DFT results

InAlSb2 (space group P-4m2) by DFT-r2SCAN → K0 50 GPa
Tl4Nb4O13 (space group Pmma) by DFT-r2SCAN → K0 143 GPa
thortveitite-type manganese pyrovanadate by r2SCAN+U+rVV10 → K0 106 GPa
CuMgV2O7 (space group P2/c) by DFT-r2SCAN → K0 80 GPa
CoNi2B (space group Pnma) by DFT-r2SCAN → K0 239 GPa
MgCd3Te4 (space group I-42m) by r2SCAN+rVV10 → K0 42 GPa
Sc8C3N (space group R-3m) by r2SCAN+rVV10 → K0 96 GPa
molybdenum(III) oxide (space group R-3c) by r2SCAN+U+rVV10 → K0 200 GPa